Calculated properties

When the S-H pair (S_C–H_i) in diamond (C) (charge 0, spin 1/2, about Cs symmetry, nucleus: C with 4 C at 1.52 to 1.57 Å, 2.48 Å from the atom with the most spin, mean of 2 alike) is calculated with HSE06, the ¹³C hyperfine A-tensor eigenvalue closest to zero is 61.2 MHz, the principal ¹³C hyperfine coupling constant of intermediate magnitude is 61.9 MHz, the ¹³C hyperfine principal value A_zz (largest in magnitude) is 65.0 MHz and the core-polarization contribution to the ¹³C isotropic hyperfine coupling constant is 1.24 MHz.